Compound & Space group & System & Theory & Remark & Result & experiment \\
\hline
tetragonal SrScP & P4/nmm & - & r2SCAN & - & density of states within about 0.2 eV of the Fermi energy 0.708 states/eV per atom & - \\
hexagonal Hf6PtP2 & P-62m & - & OFR2 & - & density of states within about 0.2 eV of the Fermi energy 0.604 states/eV per atom & - \\
orthorhombic Ta5Cr & Cmmm & (100) face, slab thickness = 9.2 Å & WC & - & density of states within about 0.2 eV of the Fermi energy 1.197 states/eV per atom & - \\
monoclinic Y2Pt2In3 & C2/m & - & r2SCAN & - & density of states within about 0.2 eV of the Fermi energy 0.665 states/eV per atom & - \\
TaVGe & Pnma & (010) surface, 3.4 Å film & HISS & - & density of states within about 0.2 eV of the Fermi energy 0.504 states/eV per atom & - \\
orthorhombic Y2GeAs & Cmcm & - & LDA & - & density of states within about 0.2 eV of the Fermi energy 0.357 states/eV per atom & - \\
monoclinic Pt2Pd4In & C2/m & (110) face, slab thickness = 10.7 Å & LDA & - & density of states within about 0.2 eV of the Fermi energy 1.253 states/eV per atom & - \\
tetragonal Ni8Sb & I4/mmm & (001) face, slab thickness = 5.4 Å & r2SCAN & doubtful & density of states within about 0.2 eV of the Fermi energy 1.096 states/eV per atom; degree of spin polarisation around EF -74.30 % & - \\
TaPd & P4/mmm & (110) surface, 7.9 Å film & AM05 & - & density of states within about 0.2 eV of the Fermi energy 1.190 states/eV per atom & - \\
CoPtCuAl5 & - & film with its surfaces parallel to the (110) planes, ~8 Å thick, outermost Al replaced by Ti & HSE06 & - & density of states within about 0.2 eV of the Fermi energy 0.338 states/eV per atom & - \\
cubic Ni6In2N & Fm-3m & (111) face, slab thickness = 13.0 Å & N12 & - & density of states within about 0.2 eV of the Fermi energy 0.737 states/eV per atom & - \\
cubic ErPd2In & Fm-3m & (110) face, slab thickness = 9.4 Å & r2SCAN & - & density of states within about 0.2 eV of the Fermi energy 1.216 states/eV per atom; degree of spin polarisation around EF -60.79 %; largest on-site spin moment 2.915 Bohr magnetons & - \\
SrAgZn2In & Imm2 & (010) surface, 8.7 Å film & BEEF-vdW & - & density of states within about 0.2 eV of the Fermi energy 0.501 states/eV per atom & - \\
tetragonal Ti2VCN2 & I4/mmm & - & HSE06 & - & density of states within about 0.2 eV of the Fermi energy 0.315 states/eV per atom & - \\
cubic Cr2Al3 & P4_132 & (001) face, slab thickness = 11.3 Å & rev-vdW-DF2 & doubtful & density of states within about 0.2 eV of the Fermi energy 0.792 states/eV per atom; largest on-site spin moment 1.889 Bohr magnetons & - \\
hexagonal Y2SnC & P6_3/mmc & (10-10) face, slab thickness = 15.5 Å & WC & - & density of states within about 0.2 eV of the Fermi energy 0.447 states/eV per atom & - \\
Fe8Sn & I4/mmm & (101) surface, 12.9 Å film & HSE06 & - & density of states within about 0.2 eV of the Fermi energy 0.334 states/eV per atom; degree of spin polarisation around EF -41.09 %; largest on-site spin moment 3.217 Bohr magnetons & - \\
orthorhombic LuCoH3 & Cmcm & - & HSE06 & - & density of states within about 0.2 eV of the Fermi energy 0.089 states/eV per atom & - \\
rhombohedral V2Mo2Al3 & R-3m & (0001) face, slab thickness = 12.3 Å & SCAN+rVV10 & - & density of states within about 0.2 eV of the Fermi energy 0.740 states/eV per atom & - \\
Hf2NbMoC4 & R3m & (11-20) surface, 8.0 Å film & r2SCAN+D3(BJ)+SOC & - & density of states within about 0.2 eV of the Fermi energy 0.327 states/eV per atom & - \\
hexagonal Co & P6/mmm & - & PBEsol+SOC & - & density of states within about 0.2 eV of the Fermi energy 0.743 states/eV per atom; largest on-site spin moment 1.642 Bohr magnetons; largest magnitude of the atomic orbital moment μL 0.069 Bohr magnetons & Co (P63/mmc): ordered moment 1.72 μB (for Co, 0 K, neutron diffraction) \\
Ta2Nb2C3 & - & film with its surfaces parallel to the (11-20) planes, thickness t ≈ 8 Å (ordered-cell indices), V substitution at the outermost Ta sites & HSE06 & - & density of states within about 0.2 eV of the Fermi energy 0.329 states/eV per atom; degree of spin polarisation around EF 10.62 %; largest on-site spin moment 1.271 Bohr magnetons & - \\
Ir3Rh & Pm-3m & - & r2SCAN+SOC & - & density of states within about 0.2 eV of the Fermi energy 0.974 states/eV per atom & - \\
tetragonal YNiP2 & I-4m2 & (100) face, slab thickness = 5.7 Å & OFR2 & - & density of states within about 0.2 eV of the Fermi energy 0.576 states/eV per atom & - \\
orthorhombic Sc3SeS2 & Immm & (001) face, slab thickness = 11.1 Å & PBEsol & - & density of states within about 0.2 eV of the Fermi energy 0.562 states/eV per atom & - \\
orthorhombic CaIr2B2 & Fddd & - & PBEsol & - & density of states within about 0.2 eV of the Fermi energy 0.165 states/eV per atom & - \\
monoclinic CuIn2Sn2 & C2/c & (010) face, slab thickness = 11.5 Å & PBEsol & doubtful & density of states within about 0.2 eV of the Fermi energy 0.341 states/eV per atom & - \\
orthorhombic MoPt2 & Immm & (100) face, slab thickness = 6.9 Å & r2SCAN & - & density of states within about 0.2 eV of the Fermi energy 0.968 states/eV per atom & - \\
Mo3Ru5 & P-6m2 & (11-20) surface, 6.8 Å film & r2SCAN & - & density of states within about 0.2 eV of the Fermi energy 1.105 states/eV per atom & - \\
CeRuSi3 & I4mm & (100) surface, 4.1 Å film & r2SCAN & - & density of states within about 0.2 eV of the Fermi energy 1.265 states/eV per atom & - \\
MgScRhPd & - & film with its surfaces parallel to the (110) planes, ~11 Å thick, outermost Mg replaced by Li & HSE06 & - & density of states within about 0.2 eV of the Fermi energy 0.364 states/eV per atom & - \\
tetragonal Zr4CN3 & P4/mmm & - & PBEsol & - & density of states within about 0.2 eV of the Fermi energy 0.298 states/eV per atom & - \\